Calculated properties

TlCu2InCl6 [R-3, #148] by PET-OMat-S (machine-learned potential) → bulk modulus B 19 GPa
xenon(IV) fluoride (XeF4) [I4/m, #87] by PET-MAD-S 1.6+D3(BJ) (machine-learned potential) → shear modulus (VRH average) 6.01 GPa, aggregate Young's modulus Y (VRH) 16.14 GPa, C11 40.34 GPa, C12 13.40 GPa, C13 7.57 GPa, C33 23.80 GPa
Co7Al [Fm-3m] by EAM (force field) → cell volume per atom 11.7 A^3/atom
C4H4O2 [P-1, #2] by MN15-L (remark: doubtful) → directionally averaged hole effective mass (harmonic mean) 3.175 mₑ